| compound | symmetry | theory | remark | lattice constant a [Å] | lattice constant c [Å] |
|---|---|---|---|---|---|
| tetragonal MgAgSn | I4/mmm | r²SCAN | doubtful: the k-mesh, or the interpolation on it, may be too coarse | 3.208 | 25.16 |